Calculated properties

Within r2SCAN+SOC, hexagonal calcium palladium germanide (Ca2Pd6Ge3) [P-62m] (remark: doubtful: it includes the strain energy of another functional's geometry) is found to have an enthalpy of formation of -0.7 eV per atom.
When CaMoO4 (I41/a) is measured, the formation enthalpy is -1541.4 kJ/mol (single crystal, 298 K). Within PBEsol, scheelite-type CaMoO4 is found to have an enthalpy of formation of -2.6 eV per atom.
Ba2Sr2Zn [I4/mmm] was studied in MS-B86bl (remark: doubtful: it includes the strain energy of another functional's geometry), where its enthalpy of formation equals -0.1 eV per atom.
Within r2SCAN-L, tetragonal vanadium carbide (V3C2) [P4/mbm] is found to have an enthalpy of formation of -0.4 eV per atom.
Within MACE-MPA-0 (machine-learned potential), Pt2CuZn [R-3m] is found to have an enthalpy of formation of -0.3 eV per atom.
cubic sodium thallium aluminum fluoride (NaTl2AlF6) [Fm-3m] was studied in vdW-DF3-opt2 (remark: doubtful: it includes the strain energy of another functional's geometry), where its enthalpy of formation equals -2.8 eV per atom.
Within HSE06, monoclinic tantalum niobium molybdenum carbide (TaNb2Mo5C8) [Pm] (remark: doubtful: it includes the strain energy of another functional's geometry) is found to have an enthalpy of formation of -0.2 eV per atom.
Within RPA@r2SCAN, monoclinic sodium lithium ruthenium oxide (NaLiRu2O6) [C2] is found to have an enthalpy of formation of -1.2 eV per atom.
tetragonal ordered Ge0.375Si0.625 [I-42m] was studied in SevenNet-l3i5 (machine-learned potential), where its enthalpy of formation equals 0.0 eV per atom.
Within SevenNet-l3i5 (machine-learned potential), cubic W3Ga intermetallic [Pm-3n] is found to have an enthalpy of formation of 0.1 eV per atom.
orthorhombic beryllium iron ruthenium silicide (Be4FeRu3Si4) [Imm2] was studied in PBEsol (remark: doubtful: it relaxed to a cell whose proportions differ from the given one's by over 8%), where its enthalpy of formation equals -0.6 eV per atom.
A sheet of Sn2Te3 [Pnma] (1 layer) was studied in rev-vdW-DF2, where its enthalpy of formation equals -0.1 eV per atom.
Within PET-OMAD-S (machine-learned potential), KLi2LuSb2 [P-3m1] is found to have an enthalpy of formation of -0.7 eV per atom.
Within r2SCAN+SOC, tetragonal La3AuZn2 intermetallic [P4/mmm] (remark: doubtful: it includes the strain energy of another functional's geometry) is found to have an enthalpy of formation of -0.5 eV per atom.
Within SevenNet-l3i5 (machine-learned potential), Cr3Pd [Pm-3n] is found to have an enthalpy of formation of 0.1 eV per atom.
Within SevenNet-0 (machine-learned potential), Mo4Cr5 [I4/mmm] is found to have an enthalpy of formation of 0.0 eV per atom.
Within r²SCAN, tetragonal WCu5PtNi intermetallic [I4mm] (remark: doubtful: it includes the strain energy of another functional's geometry) is found to have an enthalpy of formation of 0.2 eV per atom.
A sheet of Hf3Ti2S4Se6 [Cm] (1 layer) was studied in r2SCAN+D3(BJ), where its enthalpy of formation equals -1.5 eV per atom.
Within HSE06, TiAuCuIn [F-43m] (remark: doubtful: it includes the strain energy of another functional's geometry) is found to have an enthalpy of formation of -0.2 eV per atom.
monoclinic tantalum tungsten oxide (TaWO4) [Cm] was studied in rVV10, where its enthalpy of formation equals -2.2 eV per atom.
Within PBEsol, orthorhombic YNiAl2 intermetallic [Cmmm] is found to have an enthalpy of formation of -0.6 eV per atom.
Within HSE06, Ba4SO3 [P-43m] is found to have an enthalpy of formation of -2.4 eV per atom.
Within LAK, orthorhombic francium potassium chloride (Fr3KCl4) [Cmmm] is found to have an enthalpy of formation of -2.2 eV per atom.
Within r²SCAN, orthorhombic Pt5PdNi6 intermetallic [Immm] is found to have an enthalpy of formation of -0.1 eV per atom.
hexagonal ZrAuGa intermetallic [P63mc] was studied in AM05 (remark: doubtful: it includes the strain energy of another functional's geometry), where its enthalpy of formation equals -0.6 eV per atom.
Experimentally, AuIn (phase not stated) has a formation enthalpy of -10.8 kcal/mol (298.15 K). orthorhombic AuIn intermetallic [Cmcm] was studied in PET-OMat-S (machine-learned potential), where its enthalpy of formation equals -0.2 eV per atom.
A nanosheet of monoclinic HfTaS2Se2 [P2/m] (1-layer) was studied in LDA (remark: doubtful: it includes the strain energy of another functional's geometry), where its enthalpy of formation equals -1.2 eV per atom.
Within r²SCAN, trigonal titanium tungsten nitride (TiWN2) [P3m1] is found to have an enthalpy of formation of -0.8 eV per atom.
Within HSE06, tetragonal scandium ruthenium silicide (Sc4Ru3Si) [P4/mmm] (remark: doubtful: it includes the strain energy of another functional's geometry) is found to have an enthalpy of formation of -0.8 eV per atom.
Within PBEsol, monoclinic potassium lithium rhodium oxide (K2Li2RhO4) [C2/m] is found to have an enthalpy of formation of -1.4 eV per atom.
hexagonal CoCu2 intermetallic [P-6m2] was studied in r2SCAN+rVV10 (remark: doubtful: it includes the strain energy of another functional's geometry), where its enthalpy of formation equals 0.1 eV per atom.
cubic lithium scandium iridium antimonide (LiScIrSb) [F-43m] was studied in PET-OMAD-S (machine-learned potential), where its enthalpy of formation equals -0.8 eV per atom.